Simulation summary

At the HISS level, F on O's site in amorphous InGaZnO4 of low density (4.75 g/cm³) (at an O site originally bonded to Ga at 1.83 Å, Ga at 1.85 Å, Zn at 1.90 Å) (remark: a learned potential made the glass; not checked against measurements; one site in one model) shows a transition level below conduction band (+1/-1) of -0.15 eV.